- Ru₂OsP₁₂ [P1]: PET-OMAD-S (machine-learned potential) bulk elastic modulus 154 GPa
- LaPt₄Au₈ [I4/mmm]: MACE-MPA-0 (machine-learned potential) bulk elastic modulus 124 GPa
- NiRu₇Si₁₂ [C222]: MACE-MPA-0 (machine-learned potential) bulk elastic modulus 212 GPa
- Cd₅S₃Te₂ [Imm2]: PET-OMat-S (machine-learned potential) bulk elastic modulus 44 GPa
- PdNi2Ge2Si [P4mm]: r2SCAN bulk elastic modulus 145 GPa
- CdHgZn6Se8 [Cm]: Stillinger-Weber (force field) bulk elastic modulus 62 GPa
- Zn₂Ge₂Sb₃As [C2]: MACE-MPA-0 (machine-learned potential) bulk elastic modulus 49 GPa
- Cs2YbBr4 [I4/mmm]: PET-OMat-S (machine-learned potential) bulk elastic modulus 13 GPa
- Ru2CuO6 [P42/mnm]: MACE-MPA-0 (machine-learned potential) bulk elastic modulus 187 GPa
- GaAl3As2Sb2 [Cm]: HSE06 bulk elastic modulus 64 GPa
- Pt₉Ag₅Au [Cm]: PET-OMAD-S (machine-learned potential) bulk elastic modulus 200 GPa
- Ba₃LaS₄ [P2/c]: PBEsol bulk elastic modulus 55 GPa